DFT results

## Al₂O₃-on-Al₀.₂₅Ga₀.₇₅N heterostructure with (0001) substrate orientation, Ga atom (bonded to 3 N at 1.92 to 1.95 Å and 1 S at 2.26 Å; bonded to the added S; 1.7 Å into the Al0.25Ga0.75N from the interface at the N face (000-1) of Al0.25Ga0.75N) at an N dangling bond (backed by two Ga and one Al) with S in place of the N (charge 0; 0.6 Å into the Al0.25Ga0.75N from the interface at the N face (000-1) of Al0.25Ga0.75N) in a stack
HSE06 ΔSCF results
remark: atoms' shifts narrowly missed their lab check; one small model of the interface; the glass has partly ordered
Ga 2p BE shift (reference: mean line position inside defect-free Al₀.₂₅Ga₀.₇₅N): 0.26 eV

## GaN, P_N–Ca_Ga center, charge +1, atom: Ga with 3 N at 1.86 to 2.09 Å and 1 P at 2.16 Å, 2.2 Å from the defect
r2SCAN ΔSCF results
remark: such values missed their lab check, which had only other elements
Ga 2p core-level shift relative to the perfect crystal: 0.94 eV
initial-state Ga 2p binding-energy shift with respect to the pristine crystal: 1.29 eV
final-state contribution to the Ga 2p core-level shift relative to the perfect crystal: -0.35 eV

## amorphous indium gallium zinc oxide with an atomic ratio of In:Ga:Zn = 2:1:1, Ga atom (with a share of the trapped electrons; neighbours O at 1.86, 1.91 and 1.91 Å; nearest metal Ga at 2.41 Å; 1.0 Å from the defect) at an O vacancy with one H 2.2 Å away (charge -1; as H on metal; the missing O was bonded to 1 In and 2 Ga; the metals nearest to the vacant site are Ga at 1.0 Å, Ga at 1.8 Å, In at 2.7 Å, In at 3.0 Å and Zn at 3.4 Å)
HSE06 ΔSCF on r2SCAN geometries results
remark: not checked against measurements; a learned potential made the glass; metals trap two of the electrons, and in HSE06 such forms are almost never as stable as charge +1; without the cell's charged background, about 0.2 eV higher per unit of positive charge
Ga 2p core-level binding energy shift relative to the Ga average in the defect-free film: -0.55 eV

## Si₃N₄/Al₀.₂₅Ga₀.₇₅N structure with polar interfaces, Ga atom (bonded to 4 N at 1.92 to 1.95 Å; 2.2 Å from the defect's centre; 6.0 Å into the Al0.25Ga0.75N from the interface at the metal face (0001) of Al0.25Ga0.75N) at interstitial H (charge +1; 3.9 Å into the Al0.25Ga0.75N from the interface at the metal face (0001) of Al0.25Ga0.75N) in a stack
PBEsol ΔSCF on HSE06 geometries results
remark: atoms' shifts narrowly missed their lab check; one small model of the interface
XPS binding-energy shift of Ga 2p from the same atom's defect-free value: 0.41 eV
ΔEB^initial(Ga 2p) vs. the same atom without the defect: 0.39 eV
final-state contribution to the Ga 2p core-level shift relative to the same atom without the defect: 0.02 eV

## amorphous Ga-Zn oxide (Ga:Zn = 5:1), Ga atom (with a share of the trapped electrons; neighbours O at 1.84, 1.86 and 1.89 Å; nearest metal Ga at 2.83 Å; 1.71 Å from the defect) at an O vacancy (charge 0; the missing O was bonded to 2 Ga and 1 Zn; nearest metals Zn at 1.6 Å, Ga at 1.7 Å, Ga at 1.7 Å, Ga at 3.2 Å and Ga at 3.7 Å)
LAK ΔSCF on r2SCAN geometries results
remark: not checked against measurements; a learned potential made the glass
Ga 2p core-level binding energy shift relative to the Ga average in the defect-free film: -0.08 eV

## low-density amorphous InGaZnO₄ (4.75 g/cm³), Ga atom (neighbours O at 1.83, 1.83 and 1.85 Å; H at 1.62 Å; nearest metal Ga at 2.97 Å; 1.62 Å from the defect) at an O vacancy holding two H (charge 0; as two H on metals; the missing O was bonded to 1 In and 3 Zn; nearest metals Zn at 1.8 Å, In at 1.9 Å, Zn at 2.0 Å, Zn at 3.2 Å and Zn at 3.2 Å)
HSE06 ΔSCF on r2SCAN geometries results
remark: not checked against measurements; a learned potential made the glass; includes a lasting rearrangement of the glass
Ga 2p core-level binding energy shift relative to the Ga average in the defect-free film: 0.09 eV

## amorphous Ga₂O₃, Ga atom (neighbours O at 1.84, 1.85, 1.90 and 1.92 Å; nearest metal Ga at 2.95 Å; 1.72 Å from the defect) at an O vacancy (charge +2; the missing O was bonded to 3 Ga; nearest metals Ga at 1.7 Å, Ga at 2.1 Å, Ga at 2.8 Å, Ga at 3.1 Å and Ga at 3.6 Å)
LAK ΔSCF on r2SCAN geometries results
remark: not checked against measurements; a learned potential made the glass; includes a lasting rearrangement of the glass; without the cell's charged background, about 0.2 eV higher per unit of positive charge
Ga 2p core-level binding energy shift relative to the Ga average in the defect-free film: 1.25 eV

## amorphous indium gallium zinc oxide with an atomic ratio of In:Ga:Zn = 3:1:2, Ga atom (neighbours O at 1.83, 1.87, 2.00 and 2.11 Å; H at 1.71 Å; nearest metal In at 2.87 Å; 1.71 Å from the defect) at an O vacancy holding one H (charge +1; as H on metal; the missing O was bonded to 3 In and 1 Ga; nearest metals Ga at 1.9 Å, In at 2.2 Å, In at 2.3 Å, In at 2.7 Å and Zn at 3.0 Å)
LAK ΔSCF on r2SCAN geometries results
remark: not checked against measurements; a learned potential made the glass; without the cell's charged background, about 0.2 eV higher per unit of positive charge
Ga 2p core-level binding energy shift relative to the Ga average in the defect-free film: 0.03 eV

## In-Ga-O in the amorphous phase (In:Ga at. ratio 1:1), Ga atom (neighbours O at 1.92, 1.94 and 2.05 Å; H at 1.70 Å; nearest metal Ga at 2.54 Å; 1.7 Å from the defect) at an O vacancy holding one H (charge -1; as H on metal; the missing O was bonded to 2 In and 2 Ga; nearest metals Ga at 1.9 Å, In at 2.1 Å, In at 2.2 Å, Ga at 2.3 Å and Ga at 3.6 Å)
LAK ΔSCF on r2SCAN geometries results
remark: not checked against measurements; a learned potential made the glass; metals trap two of the electrons, and in HSE06 such forms are almost never as stable as charge +1; without the cell's charged background, about 0.2 eV higher per unit of positive charge
Ga 2p core-level binding energy shift relative to the Ga average in the defect-free film: -0.78 eV

## all-amorphous SiO₂-on-InGaZnO₄ stack, Ga atom (bonded to 3 O at 1.80 to 1.83 Å and 1 F at 1.91 Å; bonded to the added F; 5.8 Å into the amorphous InGaZnO4 from the interface) at an O vacancy with added F (charge +1; 6.4 Å into the amorphous InGaZnO4 from the interface) in a stack
r2SCAN ΔSCF on HSE06 geometries results
remark: atoms' shifts narrowly missed their lab check; one small model of the interface
XPS binding-energy shift of Ga 2p from the same atom's defect-free value: 0.88 eV

## amorphous Al2O3 on amorphous In3GaZn2O8, Ga atom (bonded to 1 N at 1.91 Å and 4 O at 1.93 to 2.11 Å; bonded to the added N; 0.9 Å into the amorphous In3GaZn2O8 from the interface) at an O vacancy with added N (charge -1; 0.1 Å into the amorphous In3GaZn2O8 from the interface) in a stack
PBEsol ΔSCF on HSE06 geometries results
remark: atoms' shifts narrowly missed their lab check; one small model of the interface
ΔBE(Ga 2p) vs. the interior mean of defect-free amorphous In₃GaZn₂O₈: -0.14 eV
initial-state part of ΔEB(Ga 2p) w.r.t. the mean EB of interior sites in amorphous In₃GaZn₂O₈ with the defect absent: -0.08 eV
screening contribution to the Ga 2p binding-energy shift with respect to the average inside the a-In₃GaZn₂O₈ without the defect: -0.06 eV

## amorphous indium gallium zinc oxide with an atomic ratio of In:Ga:Zn = 5:1:3, random atom, defect-free
LAK ΔSCF on r2SCAN geometries results
remark: not checked against measurements; a learned potential made the glass
mean Ga 2p core-level binding-energy shift over 12 sites (relative to the Ga mean in the defect-free film): -0.08 eV
ΔBE(Ga 2p) relative to the Ga mean in the defect-free film (min of 12 sites): -0.53 eV
Eb(Ga 2p, highest of 12 sites) − Eb(Ga 2p, defect-free film mean): 0.33 eV
1σ of the Ga 2p CLS (N = 12 sites): 0.26 eV
mean In 3d core-level binding-energy shift over 12 sites (relative to the In mean in the defect-free film): -0.05 eV
ΔBE(In 3d) relative to the In mean in the defect-free film (min of 12 sites): -0.41 eV

## Ga-Zn-O in the amorphous phase (Ga:Zn at. ratio 2:1), Ga atom (neighbours O at 1.88, 1.93, 1.96 and 2.00 Å; H at 1.72 and 1.91 Å; nearest metal Zn at 2.97 Å; 1.7 Å from the defect) at an O vacancy holding two H (charge 0; as two H on metals; the missing O was bonded to 2 Ga and 1 Zn; nearest metals Ga at 1.7 Å, Zn at 1.8 Å, Ga at 2.1 Å, Ga at 3.0 Å and Ga at 3.3 Å)
HSE06 ΔSCF on r2SCAN geometries results
remark: not checked against measurements; a learned potential made the glass
Ga 2p core-level binding energy shift relative to the Ga average in the defect-free film: -0.26 eV

## Al₂O₃/cation-terminated In₀.₅Ga₀.₅As(001), Ga atom (bonded to 1 O at 1.83 Å and 2 As at 2.40 to 2.49 Å; 0.0 Å from the defect's centre; 0.8 Å into the In0.5Ga0.5As from the interface) at a Ga dangling bond (backed by two As and one O) (charge +1; 0.8 Å into the In0.5Ga0.5As from the interface) in a stack
PBEsol ΔSCF on HSE06 geometries results
remark: atoms' shifts narrowly missed their lab check; one small model of the interface; the alloy is an ordered stand-in
XPS binding-energy shift of Ga 2p from the same atom's defect-free value: 0.92 eV
ΔEB^initial(Ga 2p) vs. the same atom without the defect: 1.15 eV
final-state contribution to the Ga 2p core-level shift relative to the same atom without the defect: -0.23 eV

## Ga-Zn-O in the amorphous phase (Ga:Zn at. ratio 1:1), Ga atom (with a share of the trapped electrons; neighbours O at 1.88, 1.90 and 1.99 Å; nearest metal Zn at 2.34 Å; 4.6 Å from the defect) at interstitial H (charge -1; as a hydroxyl; nearest metals Zn at 2.5 Å, Zn at 2.6 Å, Zn at 3.0 Å, Ga at 3.0 Å and Zn at 3.2 Å)
HSE06 ΔSCF on r2SCAN geometries results
remark: not checked against measurements; a learned potential made the glass; metals trap two of the electrons; without the cell's charged background, about 0.2 eV higher per unit of positive charge
Ga 2p core-level binding energy shift relative to the Ga average in the defect-free film: -0.73 eV

## amorphous indium gallium zinc oxide with an atomic ratio of In:Ga:Zn = 1:4:1, Ga atom (neighbours O at 1.86, 1.87 and 1.90 Å; H at 1.55 Å; nearest metal Zn at 2.96 Å; 1.55 Å from the defect) at an O vacancy holding one H (charge +1; as H on metal; the missing O was bonded to 1 In and 3 Ga; nearest metals Ga at 1.9 Å, Ga at 2.1 Å, Ga at 2.5 Å, In at 2.5 Å and Ga at 3.2 Å)
HSE06 ΔSCF on r2SCAN geometries results
remark: not checked against measurements; a learned potential made the glass; without the cell's charged background, about 0.2 eV higher per unit of positive charge
Ga 2p core-level binding energy shift relative to the Ga average in the defect-free film: 0.33 eV